Ca₆NiAl₂ in Immm, no. 71 by DFT-r2SCAN → ΔH_f -0.10 eV/atom
Li7Sb3S11 in P1 by DFT-r2SCAN → ΔH_f -0.85 eV/atom
Rb₂TlScF₆ in F4̄3m, no. 216 by DFT-HSE06 → ΔH_f -3.17 eV/atom
Na2PbP4O12 in P4/nbm by DFT-HSE06 → ΔH_f -2.21 eV/atom
NaBaNbO₄ in I4̄, no. 82 by DFT-PBE → ΔH_f -2.58 eV/atom
LiFeS₂ in R3, no. 146 by DFT-r2SCAN → ΔH_f -0.85 eV/atom
Th3Si4 in Immm by DFT-r2SCAN → ΔH_f -0.68 eV/atom
double perovskite strontium copper tungstate by DFT-PBE → ΔH_f -2.24 eV/atom